First-principles data

With r2SCAN, we obtain for the Cu-Cl complex (substitutional Cu and off-center substitutional Cl on two Ru sites) in Ru (space group P63/mmc) (96-site cell, d_pair = 2.73 Å, site-to-site distance 2.65 Å, 2 host neighbors in common, CN(Cl–Ru) = 4) a change in the relaxation volume on pairing of -0.3 Å³, a largest displacement of a host atom of 0.08 Å, a Bader charge of Cu of 0.08 e, a shortest Cu-Ru distance of 2.61 Å, a displacement of Cu off the lattice site of 0.07 Å and a Bader charge of Cl of -0.49 e.

With r2SCAN, we obtain for a pair of N atoms occupying interstitial sites in Rh (space group Fm-3m) (separated by 4.01 Å, 1 host atom adjacent to both, 6 Rh around each N, 108-site supercell) a change in the relaxation volume on pairing of 0.4 Å³, a largest displacement of a host atom of 0.14 Å, a Bader charge of N of -0.89 e and a shortest N-Rh distance of 1.94 Å.

With r2SCAN, we obtain for the Ti_Cu–F_Cu defect pair in Cu (space group Fm-3m) (separated by 4.43 Å in a supercell with 108 lattice sites, nominal site-to-site distance 4.37 Å, 1 host atom adjacent to both) a change in the relaxation volume on pairing of 0.0 Å³, a largest displacement of a host atom of 0.07 Å, a Bader charge of Ti of 1.39 e, a shortest Ti-Cu distance of 2.55 Å, a displacement of Ti off the lattice site of 0.00 Å and a Bader charge of F of -0.75 e.

With r2SCAN, we obtain for the substitutional-interstitial Si-N pair (Si on the Mo site) in Mo (space group Im-3m) (108-site supercell, pair distance 1.76 Å, no shared host neighbors, N coordinated to 5 Mo) a change in the relaxation volume on pairing of -2.4 Å³, a largest displacement of a host atom of 0.21 Å, a Bader charge of Si of 0.36 e, a shortest Si-Mo distance of 2.55 Å, a displacement of Si off the lattice site of 0.40 Å and a Bader charge of N of -1.83 e.

With r2SCAN, we obtain for the F-O pair (F off-centre on a vacant Ni site and O off-centre on a vacant Ni site) in NiAl (space group Pm-3m) (CsCl type structure, 108-site supercell, 4.52 Å apart, on lattice sites 4.96 Å apart, sharing no host neighbours, F beside 2 Al, O beside 4 Al and 1 Ni) a change in the relaxation volume on pairing of 0.0 Å³, a largest displacement of a host atom of 0.29 Å, a Bader charge of F of -1.00 e, a shortest F-Al distance of 1.91 Å, a displacement of F off the lattice site of 0.75 Å and a Bader charge of O of -1.72 e.

With r2SCAN, we obtain for the defect pair of interstitial oxygen and off-center fluorine substituting for ruthenium in RuAl (space group Pm-3m) (CsCl type structure, 108-site supercell, 2.60 Å apart, sharing no host neighbours, F beside 2 Al, O beside 2 Al) a change in the relaxation volume on pairing of -1.4 Å³, a largest displacement of a host atom of 0.31 Å, a Bader charge of F of -0.92 e, a shortest F-Al distance of 1.97 Å, a displacement of F off the lattice site of 0.92 Å and a Bader charge of O of -1.42 e.